Q: What does r2SCAN+rVV10 give for Mo2O2IBr3 [P1, #1] (remark: doubtful)?
A: The net magnetization is 0.34 μ_B/atom.

Q: What does DFT-HSE06 give for YMnNiGe2 [F222, #22]?
A: The net magnetization is 0.88 μ_B/atom.

Task: estimate the DFT-HSE06 result for MnRuNiAl [F-43m] (+2.25% uniaxial strain along [001], other dimensions held).
Answer: net magnetization 1.14 μ_B/atom

Q: What does DFT-HSE06 give for Fe2Sb [P4/nmm, #129]?
A: The net magnetization is 1.98 μ_B/atom.

Q: What does AM05 give for CoNiSi2 [P4mm] (on the lattice of PtNiSi2)?
A: The net magnetization is 0.03 μ_B/atom.

Task: estimate the MS-PBEl result for 1T-MnSe2 [P-3m1] (+2.25% biaxial strain in the (0001) plane, other dimensions held).
Answer: net magnetization 1.01 μ_B/atom
Experiment gives MnSe2 (P-3m1) a saturation moment per atom of 1.3 μB (monolayer, film, approximate, MBE-grown on GaSe-seeded GaAs).

Q: What does DFT-HSE06 give for wolframite-type nickel(II) molybdate [P2/c, #13] (+1% (010) biaxial strain) (remark: not the ground state)?
A: The net magnetization is 0.33 μ_B/atom.

Task: estimate the DFT (LDA) result for CoAlGe [P4/nmm, #129].
Answer: net magnetization 0.00 μ_B/atom

Task: estimate the DFT-HSE06 result for MnCdZnO3 [P-3m1, #164] (in the unit cell of MgCdZnO3).
Answer: net magnetization 0.83 μ_B/atom

Task: estimate the DFT (LDA) result for LaPdMnGe2 [I-4m2, #119] (at 20 GPa).
Answer: net magnetization 0.00 μ_B/atom

Q: What does DFT-PBEsol give for Sc3Zr2TiCo6 [Cmmm] (+1.2% biaxial strain in the (001) plane)?
A: The net magnetization is 0.20 μ_B/atom.

Q: What does DFT (LDA) give for AlB2-type chromium diboride (sheared by +2.25% between the [1-100] and [11-20] axes)?
A: The net magnetization is 0.00 μ_B/atom.